First-principles data

According to RPBE ΔSCF on r2SCAN+rVV10 geometries, a Ti atom (bonded to 4 Br, and to N of the surface) of intact adsorbed TiBr4 on bare TiN(100) surface (adsorbate coverage of 0.86 per nm²) (remark: not checked against measurements; less sure for a transition metal in a compound) has a Ti 2p3/2 BE shift from Ti with 4 bonded Br neighbors in TiBr₄ vapor (WF of the adsorbate-free surface added) of -6.40 eV.
At the transition-state theory on PBEsol level, a single Cu adatom on one layer of pseudomorphic Ru on W(110) (remark: not checked against measurements; a lower route may have been missed; the clean slab's structure differs between functionals; the added element's arrangement is assumed) shows a Γ_hop per path in the easiest direction at 25 °C of 76 s⁻¹, a Γ_hop per path in the easiest direction at 100 °C of 11000 s⁻¹, a Γ_hop per path in the easiest direction at 250 °C of 3.1e+06 s⁻¹ and a Γ_hop per path in the easiest direction at 400 °C of 7.2e+07 s⁻¹.